Computed values

CsI<sub>3</sub> (cesium triiodide) (R-3m) / GGA-PBEsol / E<sub>f</sub>: -1.0 eV per atom; vs experiment: CsI3 (orthorhombic, Pnma): formation enthalpy -361 kJ/mol